LAK predicts that trigonal ordered Sn0.5Ge0.5Pb2 (P-3m1) has a density of states within about 0.4 eV of the Fermi energy of 0.242 states/eV per atom.
r2SCAN+rVV10 gives orthorhombic Br5ClO6Os3 (Fmm2) a density of states within about 0.4 eV of the Fermi energy of 0.659 states/eV per atom.
HSE06 predicts that Li7TaO6 (R3) (+1% biaxial strain in the (10-10) plane) (remark: doubtful) has an effective mass of electrons of 2.41 m_0.
r2SCAN gives tetragonal CuMgSTe (P4/mmm) a mean atomic volume of 20.0 Å^3/atom.